At the optB88-vdW//rev-vdW-DF2 level, the reaction Ni(tmeda)Cl2* + Al(N(CH3)2)2* → Ni(tmeda)Cl* + Al(N(CH3)2)2Cl* on Al-terminated NiAl(100) (tmeda: tetramethylethylenediamine) (remark: this method puts whole depositions too far uphill) shows a ΔEr (each adsorbed species calculated separately) of -0.57 eV.

According to HSE06-D3(BJ)//r2SCAN+rVV10, the etch step (*Ge)(*Si)GeH2 → the surface without it + GeH2(g) (GeH2 leaving; once the site has reacted with 1 H2) on Si0.5Ge0.5(100)-(2×1):H (one H per dimer atom) (at the Ge that starts bonded to H at 1.53, H at 1.54, Si at 2.39 and Ge at 2.43 Å, whose 2.39 Å bond breaks, whose 2.43 Å bond breaks, 1.22 nm² cell) (remark: r2SCAN+rVV10 missed its lab check on desorption; one random arrangement of the alloy) has a reaction energy E_rxn with the separated products as the final state of 4.29 eV.